At the r²SCAN+rVV10 level, a 3-layer stack of α-In2Se3-type Ga2Se3 (fourfold side down) in AbBcA BcCaB CaAbC stacking (sites lettered from the bottom, anions in capitals) (remark: not checked against measurements; rough, as the gap is nearly or fully closed) shows a mean electrostatic potential at layer 2's atoms minus layer 1's (from the bottom) of -748.1 mV, an electron transfer upward from layer 1 to layer 2 of -13.14 ×10¹² cm⁻², a mean electrostatic potential at layer 3's atoms minus layer 2's (from the bottom) of -716.2 mV and an electron transfer upward from layer 2 to layer 3 of -13.52 ×10¹² cm⁻². According to HSE06 on r²SCAN+rVV10 geometries, 4-layer GaS with AbbA BccB CbbC BccB stacking (stacking sequence read from the bottom up, capital letters denote anions) (remark: not checked against measurements) has a mean electrostatic potential at layer 2's atoms minus layer 1's (from the bottom) of 0.3 mV, a mean electrostatic potential at layer 3's atoms minus layer 2's (from the bottom) of 0.1 mV and a mean electrostatic potential at layer 4's atoms minus layer 3's (from the bottom) of -7.4 mV.